Computed values

| crystal | space group | system | theory | remark | result |
|---|---|---|---|---|---|
| InGaAl3P5 | Cm, monoclinic | neutral vacant P site (site 4 of 5), 30-atom supercell | HSE | doubtful: a hybrid seldom loses a moment, so this one has probably kept a false state from its start | theoretical max. energy gap near E$_{F}$ 0.779 eV; theoretical HOMO-LUMO gap 0.000 eV; total spin moment per cell 0.000 μ_B; largest local spin magnetic moment μ$_{spin}$ 0.056 μ_B |
| Y6ScAlN8 | P2/m | neutral N vacancy (site 1 of 4), 32-atom cell, from the pure elements | r2SCAN+D3(BJ)-ATM | - | energy of formation 3.34 eV |
| zero-dimensional perovskite Cs4PbBr6 | R-3c | Cu substituting for Pb, 1 in 4 | r2SCAN+rVV10 | - | total spin moment per cell 1 μ_B; largest local spin magnetic moment μ$_{spin}$ 0.510 μ_B |
| BaIrGa$_{2}$ | R$\bar{3}$m, No. 166 | - | PET-OMat-S (machine-learned potential) | without LO-TO splitting | ω$_{max}$(Γ) 192 cm-1 |
| TiV$_{3}$O$_{8}$ | Immm, No. 71 | - | r²SCAN | - | enthalpy of formation -2.82 eV atom⁻¹ |
| Cd$_{2}$HgSe$_{2}$Te | P3m1, No. 156 | (11$\bar{2}$0)-oriented surface, 4.4 Å thick layer | GGA-PBEsol | - | surface energy 0.22 J/m2 |
| AuInSb | P3m1, No. 156 | (11$\bar{2}$0)-oriented surface, 12.2 Å thick layer | r2SCAN+SOC | doubtful: it includes the strain energy of another functional's geometry | surface energy 0.59 J/m2 |
| ZrAuAl$_{2}$ | P4/mmm, No. 123 | V$_\text{Al}^{0}$, relative to the pure elements, supercell of 32 atoms | GGA-PBEsol | - | energy of formation 2.17 eV |
| CaRhFeAs$_{2}$ | F222, No. 22 | - | optB86b-vdW | - | D(E) averaged from about 0.4 eV below to about 0.4 eV above E$_{F}$ 0.636 states/eV per atom |
| RuCo$_{2}$AlC | P4/mmm, No. 123 | - | PBEsol+DMFT | - | largest long-lived d-shell local moment in the paramagnetic state 0.311 μ_B; max. instantaneous d moment 1.477 μ_B |
| Pt4CuGa | C2/m | (100) surface, 11.0 Å film | optPBE-vdW | - | D(E) averaged from about 0.2 eV below to about 0.2 eV above E$_{F}$ 0.708 states/eV per atom |
| AgAuHgO$_{4}$ | P$\bar{1}$, No. 2 | - | HSE | - | theoretical energy band gap 1.80 eV |